First-principles data

- α-cristobalite SiO2(101) with a single-silanol density of 4.9 nm⁻², band of the symmetric Hf-C stretch of CH bonded to two C and Hf (mixed with the skeletal bend at N bonded to two C and Hf; skeletal bend at HfH bonded to five C, N and O; 2 modes per cell) at the reacting site after the step O-Hf(C5H5)(NMe2)2* → O-HfH(C5H5)(NMe2)* + MeN=CH2 (earlier: HfCp(NMe2)3 binds at O-H and loses NMe2 as HNMe2), 1.6 nm² surface cell: r²SCAN+rVV10 (remark: not checked against measurements; the product may have lower forms; less sure, as it couples to atoms that were held) per-cell infrared absorption intensity for light polarized normal to the surface 2.1 km/mol
- InGaZnO4 (IGZO) (P2/m, monoclinic), pair made of N replacing O and N replacing O, Ga and Zn ordered in rows, charge -1, C1 symmetry, local vibrational mode: the 2nd highest of 2: HSE06 at r²SCAN's lattice (remark: its lab check passed, but had no case like this; may lie within the host's longitudinal optical band) harmonic frequency ω 716 cm-1
- bare Mo(110), C atom (bonded to 3 H and Al) of intact adsorbed AlMe2(OiPr), coverage 0.89 per nm²: r²SCAN on r²SCAN+rVV10 geometries (remark: at best metastable, as a reacted form is lower) initial-state Bader charge of C (no core hole) -0.71 e, Q_Bader of C (final state, incl. core-hole charge) -1.36 e, Bader electrons gained by the adsorbate upon core-hole creation (overestimates the charge transfer) 0.57
- elementary step SiHOC(CH3)(CHC(CH3)(O))(ads) → acac(ads) + SiH(ads) on the Ru(0001) surface, acac: acetylacetonate: harmonic transition-state theory on r²SCAN+rVV10//rev-vdW-DF2 (remark: the same calculation in rev-vdW-DF2 missed its lab check on barriers) log10 of the forward rate constant in s⁻¹ at 200 °C 8.0, log10 of the forward rate constant in s⁻¹ at 300 °C 8.9, log10 of the forward rate constant in s⁻¹ at 400 °C 9.6, base-10 logarithm of the per-site reverse rate constant in s⁻¹ at 300 °C and unit coverages 8.2
- vacuum-separated HfO2 (101) slab containing 8 cation planes and constructed from the non-centrosymmetric orthorhombic structure (space group Pca2_1), P along c, 2 F⁻ adsorbed on the P+ surface and 2 F substituting for O on the P− surface per 36 Å²: r²SCAN+rVV10 (remark: not checked against measurements; it may have no barrier to the lower form; only metastable) cation layer 1–2 spacing (numbering from the +P face) 1.535 Å, cation layer 2–3 spacing (numbering from the +P face) 1.930 Å, cation layer 3–4 spacing (numbering from the +P face) 1.678 Å, cation layer 4–5 spacing (numbering from the +P face) 1.870 Å, cation layer 5–6 spacing (numbering from the +P face) 1.761 Å, cation layer 6–7 spacing (numbering from the +P face) 1.845 Å
- reaction tmm* → CH2C(CH)CH2* + H* on Si-terminated tetragonal WSi2(112), tmm: trimethylenemethane: r²SCAN+rVV10//rev-vdW-DF2 (remark: not checked against measurements) ΔE_r (each adsorbed species calculated separately) 0.01 eV
- Si3H8–TiSi2(131) adsorption system (Strukturbericht C54 substrate, Si/Ti termination, Miller indices in the a < b < c setting): rev-vdW-DF2 ΔZPE_ads -0.04 eV, q_Bader(ads) -1.37 e, ΔΦ_ads at an area of 1.11 nm² per adsorbate 0.16 eV, highest-frequency harmonic mode of the adsorbate 2118 cm-1
- [Ru(H2O)6]³⁺ + C7H6N2 ⇌ [Ru(C7H6N2)(H2O)5]³⁺ + H2O in water, ligand, in any protonation state: benzimidazole: r²SCAN-D4/SMD//B3LYP-D4 with 12 explicit outer waters (remark: the same calculation in ωB97M-V/SMD missed its lab check; the method's mean absolute error on like measurements is 1.9 log units) binding constant expressed as log10 K at 25 °C 9.1
- diamond cubic silicon (Fd-3m, cubic), interstitial Si, charge -1, spin 1/2, about C2v symmetry, nucleus: Si with 4 Si at 2.35 to 2.37 Å, 5.25 Å from the atom with the most spin, mean of 4 alike: r²SCAN on HSE06 geometries (remark: probably depends on the cell's size; sensitive to the k-mesh; rough, as it's sensitive to the k-mesh; the isotropic part lacks core polarization) Fermi-contact hyperfine coupling a for silicon-29 -4.84 MHz, anisotropic ²⁹Si hyperfine constant b (A∥ = a + 2b) -1.55 MHz
- bare W(110) slab, bis(ethylbenzene)molybdenum adsorbed on a full inhibitor layer of 3-hexyne (bound by hexyne → C6H9* + ½ H2; 3.4 per nm²), less one molecule per cell,, surface cell area 1.48 nm²: optB88-vdW//r²SCAN+rVV10 (remark: not checked against measurements; a structure isn't fully relaxed) adsorption energy for molecular (undissociated) adsorption, negative if favourable -1.28 eV
- gas-phase reaction [Ag(iPr-fmd)]2 → 2 Ag(iPr-fmd), iPr-fmd: N,N'-diisopropylformamidinato: r²SCAN-D4//PBE0-D3(BJ) (remark: not checked against measurements) ΔH_diss at 298 K 380.4 kJ/mol
- gaseous MoH(CO)3, name: tricarbonylhydridomolybdenum: B2GP-PLYP-D3(BJ)//ωB97X-D3(BJ) (remark: not checked against measurements) vertical ionization energy 8.25 eV, adiabatic ionization potential 7.24 eV, E(neutral) − E(anion) with both at the neutral equilibrium geometry 2.48 eV, adiabatic electron affinity (EA_a) 3.22 eV, vertical electron detachment energy of the anion 3.60 eV
- bare Pt(111) slab, tetrakis(dimethylamido)hafnium adsorbed on a full inhibitor layer of (dimethylamino)trimethylsilane (bound by SiMe3(NMe2) → SiC5H14N* + ½ H2; 1.8 per nm²), less one molecule per cell,, surface cell area 1.67 nm²: r²SCAN+rVV10 (remark: not checked against measurements) adsorption energy for molecular (undissociated) adsorption, negative if favourable -3.42 eV
- θ-aluminum oxide, N replacing O, lowest-energy structure taken separately for each charge: DFT-HSE06 (remark: the supercell may bias an open shell's anisotropy; not checked against measurements) ΔE^f (q = 0, hydrostatic, ΔV/V_0 = -1.5%) 50 meV, ΔE^f (q = 0, hydrostatic, ΔV/V_0 = +1.5%) -49 meV, formation enthalpy change of the defect in charge state 0 with -2% equibiaxial strain in the (001) plane 155 meV, formation enthalpy change of the defect in charge state 0 with +2% equibiaxial strain in the (001) plane -175 meV, strain-induced shift in formation energy for charge state q = 0, uniaxial stress along [100], ε = -1% 27 meV, strain-induced shift in formation energy for charge state q = 0, uniaxial stress along [100], ε = +1% -28 meV
- wurtzite gallium(III) nitride (P63mc, hexagonal), Co replacing Ga: DFT-HSE06 (remark: this method missed its lab check on levels) PL FWHM (300 K, electron capture, initial charge 0) 0.49 eV
- the aqueous oxidation of the Ge-Sn bond of GeH3-SnH3 (a cluster model of GeSn) by peracetic acid, 3 further explicit waters, etchant at 1 mol/L, one-step oxidation: PBE0-D3(BJ)/SMD//B3LYP-D4 (remark: this method missed its lab check) complexation free energy at 25 °C (reactant complex minus separated reactants) 21.1 kJ/mol, free-energy barrier from the separated reactants for formation of the Ge–O and Sn–O bonds with cleavage of the Ge–Sn and O–O bonds at 25 °C 117.9 kJ/mol, Gibbs free energy of the product complex relative to the separated reactants at 25 °C -326.4 kJ/mol